Calculated properties

PET-OMAD-S (machine-learned potential) gives K2CaPbBr6 (R3) an E_f of -1.70 eV/atom. vdW-DF gives monoclinic TeSe2 (C2) an E_f of -0.02 eV/atom.